First-principles data

Crystal	Symmetry	System	Method	Remark	Result
bcc Mo	-	-	GGA-PBEsol	-	near-Fermi-level density of states (DOS, window half-width ≈ 0.2 eV) 0.612 states/eV per atom; Fermi-surface average of v_F 8.070 10⁵ m/s
Fe2NiNO	I4mm	(110) surface, 4.0 Å film	PET-OMat-S (machine-learned potential)	-	surface energy per unit area 0.71 J/m^2
CoSbO4	I-4m2, tetragonal	(100) facet, slab thickness = 5.9 Å	GGA-PBE	doubtful	magnetic moment per atom 0.43 Bohr magnetons per atom
RbAu	Pm-3m, cubic	Hg(Au), 1/16 substitution	RPBE+D3	doubtful	total spin moment per cell 0.000 μB; maximum spin magnetic moment on a single atom 0.000 μB
Y3Sc2InN6	Pmm2	O substituting for N (site 6 of 6), 8.33% O	GGA-PBEsol	-	calculated largest energy gap near the Fermi level 0.582 eV; calculated ε(lowest unoccupied) − ε(highest occupied) 0.000 eV
Rh3Te2	Cmcm	Br substituting for Te (7-fold site), 25% Br	GGA-PBEsol	-	near-Fermi-level density of states (DOS, window half-width ≈ 0.4 eV) 0.716 states/eV per atom
Cs2BrI	P4/mmm, tetragonal	(110) facet, slab thickness = 15.5 Å	PBE+SOC	-	E_vac − E_CBM 1.44 eV
In2AlAsSb2	P3m1	(11-20) surface, 6.7 Å film	GGA-PBE	-	ionisation energy 4.85 eV
Co3Ge2	P-6m2	-	GGA-PBE	-	formation energy per atom -0.09 eV per atom
CaHg	Cmmm, orthorhombic	Ca(Hg)^{0}, (110) biaxial strain ε = +1%, 32-atom cell, Hg-rich limit	MACE-MPA-0 (machine-learned potential)	-	formation energy E_f 2.48 eV
HfZr2TiSe8	P2/m, monoclinic	nanosheet, number of layers: 1	optB88-vdW	-	E_vac − E_CBM 5.47 eV
RuPtNi2Si4	Pm, monoclinic	-	GGA-PBEsol	-	near-Fermi-level density of states (DOS, window half-width ≈ 0.4 eV) 0.311 states/eV per atom
AlBN2	Cm	(010) surface, 4.0 Å film	GGA-PBEsol	-	calculated bandgap 1.06 eV
In2CS	R3m, rhombohedral	(11-20) facet, slab thickness = 9.6 Å	PBE0	-	ionisation energy 5.40 eV
WP	P-6m2, hexagonal	W(i)^{0}, supercell size: 36 atoms	GGA-PBEsol	-	near-Fermi-level density of states (DOS, window half-width ≈ 0.4 eV) 0.436 states/eV per atom
SnHfPtSe6	-	sheet	GGA-PBE	-	ionisation energy 5.75 eV